Crystal  Space group  Case  Method  Remark  Result
formation of CH3COOH and GeH2F(OSiH3) from CH3C(O)OOH and GeH2F(SiH3) in aqueous solution  -  undissociated molecules at 1 mol/L in pure water, no explicit solvent  LC-ωPBE-D3(BJ)/SMD//B3LYP-D4  checked against only a few measurements  ΔG of reaction (25 °C) -445.0 kJ/mol
Si2N2O  Cmc21  F on O's site, net spin 1 μB at charge 0 and 0 μB at charge -1, in a metastable form at charge 0  r2SCAN + one-dimensional multiphonon theory with HSE06 coupling  one charge is never the lowest (negative U); it has rearranged away from the named sites; one vibration describes it poorly; near or past the s-wave limit, so it only shows fast capture; depends on where the coupling is taken; such values missed their lab check badly, and real capture can be far faster  electron capture cross section by direct multiphonon emission at 300 K for the defect in charge state 0 2.1e-13 cm²
otherwise clean GaAs(001)-c(4×4)α  -  reaction H2(g) + CH3* → H* + CH4(g) (exchange with a surface group; the molecule's H atom bonds to the surface group's C atom, and the rest of the molecule stays on the surface) at a surface Ga atom, a neighbouring As bears H, the dimer is the middle one of its block, 1.28 nm² cell  r2SCAN+rVV10  not checked against measurements  activation barrier from the adsorbed state 1.66 eV; apparent barrier referenced to separated reactants 1.60 eV; E_a,rev (from adsorbed products) 1.19 eV; effective energy barrier including the desorption step (largest climb from any state to any later state) 1.66 eV
MoP  P-6m2  free-standing 3.02 nm thick (0001) film, 19 atomic layers, both faces Mo-terminated, with 5.5 N atoms/nm² adsorbed in an ordered layer on the top face, 300 K, current along [11-20], by projection on atomic spheres  DFT-r2SCAN  -  ballistic conductance projected onto layer 6 from the top (P), normalised to the total 0.4 %; ballistic conductance projected onto layer 7 from the top (Mo), normalised to the total 9.1 %; ballistic conductance projected onto layer 8 from the top (P), normalised to the total 0.5 %; ballistic conductance projected onto layer 9 from the top (Mo), normalised to the total 8.9 %; ballistic conductance projected onto layer 10 from the top (P), normalised to the total 0.5 %; ballistic conductance projected onto layer 11 from the top (Mo), normalised to the total 8.5 %
cubic BN (F-43m) with Si on 6.25% of the B sites (5.3×10²¹ cm⁻³)  -  periodic array of neutral dopants, at the undoped r2SCAN lattice, no spin-orbit coupling  TASK on r2SCAN geometries  not checked against measurements  number of conduction-band electrons per donor 1
a-SiO2 slab with a trimethylsilyloxy surface density of 2.1/nm² and a surface OH density of 2.1/nm²  -  etch step (*O)3Si(OH) + HF(g) + H2O(g) → (*O)2SiF(OH) + *OH + H2O(g) (HF breaking the Si-O back bond, with H2O as the proton's relay), at the Si that starts bonded to O at 1.60, O at 1.61, O at 1.62 and O at 1.65 Å, whose 1.61 Å bond breaks, 1.45 nm² cell  HSE06-D3(BJ)//r2SCAN+rVV10 with a ωB97M-V cluster correction  r2SCAN+rVV10 missed its lab check on barriers; a higher saddle may lie on the way; a lower path may exist; one patch of a glass that a learned potential made; one site of one small amorphous model  energy barrier from the adsorbed reactants to the transition state 1.50 eV; ΔE‡ measured from the separated reactants 0.43 eV
an extra C atom in amorphous Ta50N32O18  -  mean over cells  r2SCAN on a learned potential's geometries  a learned potential made the glass; too high, as those sites weren't relaxed in DFT  median of the other sites' energies referenced to the most stable site 4.18 eV
clean (010) face of orthorhombic NiSi (Pnma, shortest axis b)  -  N atom (bonded to 2 C and Zr; one of 2 alike) of intact adsorbed Zr(NMe2)4, coverage 0.44 per nm²  PBEsol ΔSCF on r2SCAN+rVV10 geometries  its lab check passed, but had no case like this; the thin slab distorts; the surface is metastable, as it has a lower form; partly dissociated, with a bond stretched by over 18%  N 1s core-level binding energy relative to E_F (calibrated against one experimental peak) 398.16 eV
reconstructed bare monoclinic HfO2(001) with O then replaced by 2 Cl at 5.7 per nm²  -  recoil ejection of HfCl4 from the surface, kick along the outward normal to the group HfCl4 as a whole with ligands that it shared with its neighbours, which has 1 Hf-O and 2 Cl-Hf bonds to the surface and whose Hf lies 1.98 Å below the highest atom, 1.06 nm² cell at 0 K, one trajectory after a recoil of 3.703 eV  r2SCAN molecular dynamics  may be off, as the trajectory didn't conserve energy well  max. HfCl4 restoring force 2.81 eV/Å; Δz of HfCl4 at F_max 0.45 Å; ejection angle from the surface normal as the HfCl4 clears the surface 28 degrees; lateral KE of the ejected HfCl4 as it comes clear 0.13 eV; rotational and vibrational kinetic energy of HfCl4 on leaving the surface 0.08 eV; substrate kinetic energy as HfCl4 escapes from the surface 0.53 eV
amorphous oxide of In and Zn in the atomic ratio 1:1  -  In atom (bonded to 6 O; to 5 O without the defect; 2.68 Å from the defect) (the higher in shift of 2 such) at interstitial H (charge -1; as a hydroxyl; nearest metals Zn at 2.6 Å, Zn at 2.6 Å, In at 2.7 Å, In at 2.7 Å and Zn at 3.0 Å)  DFT-r2SCAN  not checked against measurements; a learned potential made the glass; it may ionize in a larger cell; metals trap two of the electrons, and in HSE06 such forms are almost never as stable as charge +1; includes a lasting rearrangement of the glass; without the cell's charged background, about 0.2 eV higher per unit of positive charge; with the core hole its sign may differ  initial-state In 1s core-level binding energy shift relative to the In average in the defect-free film 0.51 eV; In 1s binding energy shift in the initial-state approximation, relative to the same atom without the defect 0.04 eV
BHN(C(CH3)(NCH3))(CH3)* → BN(C(CH3)(NCH3))(CH3)* + H* on the Ru(10-11) surface  -  -  harmonic transition-state theory on RPBE//rev-vdW-DF2  -  log10 of the forward rate constant in s⁻¹ at 200 °C 12.7; log10 of the forward rate constant in s⁻¹ at 300 °C 12.8; log10 of the forward rate constant in s⁻¹ at 400 °C 12.9; 300 °C reverse rate constant per site at unit coverages, log10(k/s⁻¹) 3.0
gaseous AuMe(NH3)  -  name: ammine(methyl)gold  binary-encounter-Bethe (BEB) theory on G0W0 levels//ωB97X-D3(BJ)  not checked against measurements  70 eV total electron ionisation (EI) cross-section 15.0 Å²; 100 eV total electron ionisation (EI) cross-section 14.5 Å²; 200 eV total electron ionisation (EI) cross-section 11.6 Å²; 500 eV total electron ionisation (EI) cross-section 6.84 Å²; 1000 eV total electron ionisation (EI) cross-section 4.16 Å²